Calculated properties

## rhombohedral Ni2 Pd1 Sn4 [R-3m], at 16 GPa
LDA results
electronic density of states near the Fermi level (within about 0.2 eV): 0.302 states/eV per atom

## monoclinic Bi1 S4 Sb3 Te2 [Pm]
r²SCAN+D3(BJ) results
remark: doubtful
mean electronic dielectric constant ε_∞: 16.54
long-wavelength refractive index n_∞ averaged over polarisation directions: 4.067

## ScAlN2 [R-3m], +1% biaxial strain in the (0001) plane
PBEsol results
volume per atom: 9.9 Å3/atom

## orthorhombic Hg3 S1 Te2 [Cmc2_1]
LDA results
volume per atom: 30.5 Å3/atom

## rhombohedral As2 In4 N1 P1 [R3m]
HSE12s results
calculated electronic band gap: 0.00 eV

## trigonal Cd2 Hg3 S8 Zn3 [P3m1]
B1WC results
calculated electronic band gap: 1.23 eV

## triclinic Bi2 S6 Sb1 Sc1 [P1]
PBEsol results
remark: doubtful
hole effective mass (harmonic mean over directions): 1.008 m₀

## Cu2Te2Se [R-3m]
r2SCAN results
Debye temperature Θ_D from the average sound velocity: 162.3 K

## SrSi2-type barium silicide, under uniaxial strain of +0.5% in the [001] direction
SevenNet-l3i5 (machine-learned potential) results
E(ε) − E(0): 0.044 meV per atom
uniaxial stress (tension positive): 0.107 GPa

## WMo2Cr [F-43m], -0.75% biaxial strain in the (001) plane
PBEsol results
E(ε) − E(0): 3.020 meV per atom
average of the two in-plane principal stresses (tension taken as positive): -4.387 GPa

## orthorhombic Ir1 Pt2 Zn1 [Cmmm]
PET-OMat-S (machine-learned potential) results
B_0: 230 GPa

## hexagonal C1 Hf1 Ru1 W1 [P-6m2]
r2SCAN results
ρ: 14.32 g/cm3
average nearest-neighbor distance ⟨d_NN⟩: 2.315 Å
length of lattice vector a: 3.053 Å
cell length c: 13.66 Å
Hf-site bond length averaged over the 3 nearest neighbours: 2.248 Å

## rhombohedral ordered Mg0.4Cd0.6Te [R3m]
r2SCAN results
volume per atom: 34.7 Å3/atom

## tetragonal zinc tantalate [P4_2/mnm], under uniaxial strain of -3% in the [001] direction
PBEsol results
remark: without LO-TO splitting
maximum zone-center phonon frequency (no LO-TO splitting): 877 cm-1

## hexagonal Au1 Ba1 In1 [P-6m2]
HSE06 results
Debye temperature Θ_D from the average sound velocity: 144.0 K

## trigonal Ag2 Au1 Y3 [P-3m1]
PBEsol results
bulk resistivity at room temperature: 25.3 micro-ohm cm

## tetragonal Ni1 Ru5 Ti1 [P4/mmm]
r2SCAN results
lowest optical phonon frequency at Γ (imaginary shown as negative): 100.6 cm-1

## rhombohedral Hg1 Mg2 S2 Se1 [R3m]
r2SCAN results
lowest optical phonon frequency at Γ (imaginary shown as negative): 34.82 cm-1

## monoclinic Cs2 Li2 O4 Sn1 [C2/m]
SevenNet-l3i5+D3(BJ) (machine-learned potential) results
remark: without LO-TO splitting
maximum zone-center phonon frequency (no LO-TO splitting): 628 cm-1

## cubic N1 Sc6 Sn2 [Fm-3m]
r2SCAN results
total EPC strength λ: 0.507
electron mean free path at room temperature: 2.412 nm

## rhombohedral Ag2 Br6 Te1 [R-3], at the lattice parameters of Ag2TeCl6
r²SCAN+D3(BJ) results
remark: without LO-TO splitting
maximum zone-center phonon frequency (no LO-TO splitting): 192 cm-1

## alpha-oxygen [C2/m], at 3 GPa
LDA results
lowest optical phonon frequency at Γ (imaginary shown as negative): 190.6 cm-1

## SrCaCd2 [Fm-3m], on the lattice of SrCaAg2
optPBE-vdW results
calculated electronic band gap: 0.00 eV

## IrCu5 [R32]
PBEsol results
lowest optical phonon frequency at Γ (imaginary shown as negative): 101.8 cm-1
phonon-limited in-plane resistivity ρ_ab at room temperature: 8.316 micro-ohm cm
c-axis resistivity due to electron-phonon scattering at room temperature: 12.56 micro-ohm cm
total EPC strength λ: 0.138
electron mean free path at room temperature: 14.65 nm

## Nb2Se5 [C2/m]
MACE-MPA-0 (machine-learned potential) results
remark: doubtful: it relaxed to a cell whose proportions differ from the given one's by over 8%
B_0: 20 GPa

## tetragonal Ga2 S1 Se2 [I4_1md]
optB86b-vdW results
hole effective mass (harmonic mean over directions): 0.411 m₀

## monoclinic F1 H5 Li6 [C2/m]
PBEsol results
ρ: 1.143 g/cm3
average nearest-neighbor distance ⟨d_NN⟩: 1.987 Å
length of lattice vector a: 4.889 Å
b-axis lattice constant: 8.466 Å
cell length c: 4.889 Å
conventional unit cell angle β: 109.5 deg

## cubic wolfram [Pm-3n], under uniaxial strain of -0.5% in the [110] direction
r2SCAN results
lowest optical phonon frequency at Γ (imaginary shown as negative): 100.6 cm-1

## trigonal Se4 Sn3 Te2 [P-3m1]
r²SCAN+rVV10 results
volume per atom: 28.3 Å3/atom

## triclinic Be1 P3 Sb1 Si2 Zn1 [P1]
PET-OMat-S (machine-learned potential) results
volume per atom: 19.9 Å3/atom

## kesterite Cu2ZnGeTe4, -0.5% (001) biaxial strain
r²SCAN+D3(BJ)-ATM+SOC results
E(ε) − E(0): 0.312 meV per atom
average of the two in-plane principal stresses (tension taken as positive): -0.375 GPa

## In6AlP4As3 [R3m]
HSE06 results
ΔH_f: -0.37 eV/atom